First-principles data

InTe [Fm-3m], -2% uniaxial strain along [110] | GGA-PBEsol | spectral reflectance at 589 nm 54.08 % | real refractive index (589 nm) 4.766 | k (589 nm) 2.876 | real refractive index (193 nm) 1.198 | k (193 nm) 2.217
Ta2Ti2WRu3 [#99] | r2SCAN+SOC | E_form -0.50 eV/atom
Zr2Te [Cmcm], -1.5% biaxial strain in the (010) plane | rev-vdW-DF2 | D(E) averaged from about 0.2 eV below to about 0.2 eV above E_F 0.704 states/eV per atom
Cu2CdO4 [#88] | WC (remark: doubtful: the gap is so narrow that the bands may be inverted) | CBM effective mass 1.08 m0